Simulation summary

Calculations on an ultrathin sheet of SbGaSe2Te (two layers, parallel, Se over Se) with PBE+D3(BJ) yield a calculated E_gap of 0.00 eV.
With GGA-PBE, we obtain for LaYLuAlO6 in R3 (2 + 2 superlattice) a calculated E_gap of 4.00 eV.